DFT results

At the r2SCAN+SOC level, BiAuO3 (Pbcm) shows a valence-band spin splitting of 0.00 meV, a valence-band spin-splitting coefficient α of 0.00 eV Å, a spin splitting of the conduction band of 0.00 meV and a conduction-band spin-splitting coefficient α of 0.00 eV Å.

According to r2SCAN+SOC, Cs<sub>2</sub>SbCl<sub>7</sub> (Fm-3m) has a valence-band spin splitting of 0.00 meV, a valence-band spin-splitting coefficient α of 0.00 eV Å, a spin splitting of the conduction band of 0.00 meV and a conduction-band spin-splitting coefficient α of 0.00 eV Å.

At the r2SCAN+SOC level, Na<sub>2</sub>SrP<sub>2</sub>S<sub>6</sub>·8H<sub>2</sub>O (C2/c) shows a valence-band spin splitting of 0.00 meV, a valence-band spin-splitting coefficient α of 0.00 eV Å, a spin splitting of the conduction band of 0.00 meV and a conduction-band spin-splitting coefficient α of 0.00 eV Å.

According to r2SCAN+SOC, K<sub>2</sub>ZnPd<sub>2</sub>O<sub>6</sub> (C2/m) has a valence-band spin splitting of 0.00 meV, a valence-band spin-splitting coefficient α of 0.00 eV Å, a spin splitting of the conduction band of 0.00 meV and a conduction-band spin-splitting coefficient α of 0.00 eV Å.

According to r2SCAN+SOC, Rb<sub>3</sub>AuHCl (P2<sub>1</sub>/m) has a valence-band spin splitting of 0.00 meV, a valence-band spin-splitting coefficient α of 0.00 eV Å, a spin splitting of the conduction band of 0.00 meV and a conduction-band spin-splitting coefficient α of 0.00 eV Å.

At the r2SCAN+SOC level, Ca3C3Te (P-6m2) shows a valence-band spin splitting of 0.00 meV and a spin splitting of the conduction band of 0.00 meV.

According to r2SCAN+SOC, Na2AsTe2 (P212121) has a valence-band spin splitting of 65 meV and a spin splitting of the conduction band of 23 meV.

At the r2SCAN+SOC level, SrCa<sub>2</sub>O<sub>3</sub> (P-3m1) shows a valence-band spin splitting of 0.00 meV, a valence-band spin-splitting coefficient α of 0.00 eV Å, a spin splitting of the conduction band of 0.00 meV and a conduction-band spin-splitting coefficient α of 0.00 eV Å.

At the r2SCAN+SOC level, CsVH<sub>2</sub>Br<sub>8</sub> (P-1) shows a valence-band spin splitting of 0.00 meV, a valence-band spin-splitting coefficient α of 0.00 eV Å, a spin splitting of the conduction band of 0.00 meV and a conduction-band spin-splitting coefficient α of 0.00 eV Å.

According to r2SCAN+SOC, CaGaO<sub>2</sub>Br (C2/m) has a valence-band spin splitting of 0.00 meV, a valence-band spin-splitting coefficient α of 0.00 eV Å, a spin splitting of the conduction band of 0.00 meV and a conduction-band spin-splitting coefficient α of 0.00 eV Å.

According to r2SCAN+SOC, Li<sub>6</sub>AtBr<sub>5</sub> (C2/m) has a valence-band spin splitting of 0.00 meV, a valence-band spin-splitting coefficient α of 0.00 eV Å, a spin splitting of the conduction band of 0.00 meV and a conduction-band spin-splitting coefficient α of 0.00 eV Å.

At the r2SCAN+SOC level, Na<sub>2</sub>HBO<sub>2</sub> (Cmcm) shows a valence-band spin splitting of 0.00 meV, a valence-band spin-splitting coefficient α of 0.00 eV Å, a spin splitting of the conduction band of 0.00 meV and a conduction-band spin-splitting coefficient α of 0.00 eV Å.

According to r2SCAN+SOC, KAgHfS<sub>3</sub> (P2<sub>1</sub>/m) has a valence-band spin splitting of 0.00 meV, a valence-band spin-splitting coefficient α of 0.00 eV Å, a spin splitting of the conduction band of 0.00 meV and a conduction-band spin-splitting coefficient α of 0.00 eV Å.

At the r2SCAN+SOC level, (H<sub>3</sub>O)(H<sub>2</sub>)Cl·2H<sub>2</sub>O (Cc) shows a valence-band spin splitting of 24 meV, a valence-band spin-splitting coefficient α of 0.15 eV Å and a spin splitting of the conduction band of 0.00 meV.

According to r2SCAN+SOC, Ba<sub>2</sub>Si<sub>3</sub>O<sub>8</sub> (P2<sub>1</sub>) has a valence-band spin splitting of 0.00 meV and a spin splitting of the conduction band of 0.00 meV.

According to r2SCAN+SOC, BaAg<sub>2</sub>TiSe<sub>3</sub>S (P1) has a valence-band spin splitting of 0.00 meV, a valence-band spin-splitting coefficient α of 0.10 eV Å and a spin splitting of the conduction band of 2 meV.

According to r2SCAN+SOC, InGa3Te4 (P63mc) has a valence-band spin splitting of 0.00 meV, a spin splitting of the conduction band of 0.00 meV and a conduction-band spin-splitting coefficient α of 0.21 eV Å.

At the r2SCAN+SOC level, BaBr<sub>2</sub>F<sub>8</sub> (I-4) shows a valence-band spin splitting of 8 meV and a spin splitting of the conduction band of 3 meV.

At the r2SCAN+SOC level, AlVO<sub>4</sub> (I-4) shows a valence-band spin splitting of 0.00 meV and a spin splitting of the conduction band of 0.00 meV.

At the r2SCAN+SOC level, KTlF<sub>2</sub> (P2<sub>1</sub>/m) shows a valence-band spin splitting of 0.00 meV, a valence-band spin-splitting coefficient α of 0.00 eV Å, a spin splitting of the conduction band of 0.00 meV and a conduction-band spin-splitting coefficient α of 0.00 eV Å.

According to r2SCAN+SOC, ordered Rb<sub>1.5</sub>Na<sub>0.5</sub>AuAs (Pm) has a valence-band spin splitting of 4 meV, a valence-band spin-splitting coefficient α of 0.10 eV Å, a spin splitting of the conduction band of 16 meV and a conduction-band spin-splitting coefficient α of 0.60 eV Å.

At the r2SCAN+SOC level, C<sub>8</sub>H<sub>5</sub>BrO<sub>3</sub> (P2<sub>1</sub>/c) shows a valence-band spin splitting of 0.00 meV, a valence-band spin-splitting coefficient α of 0.00 eV Å, a spin splitting of the conduction band of 0.00 meV and a conduction-band spin-splitting coefficient α of 0.00 eV Å.

At the r2SCAN+SOC level, Cs2SnSe2S (C2/m) shows a valence-band spin splitting of 0.00 meV, a valence-band spin-splitting coefficient α of 0.00 eV Å, a spin splitting of the conduction band of 0.00 meV and a conduction-band spin-splitting coefficient α of 0.00 eV Å.

According to r2SCAN+SOC, AgScTe2 (P2/m) has a valence-band spin splitting of 0.00 meV, a valence-band spin-splitting coefficient α of 0.00 eV Å, a spin splitting of the conduction band of 0.00 meV and a conduction-band spin-splitting coefficient α of 0.00 eV Å.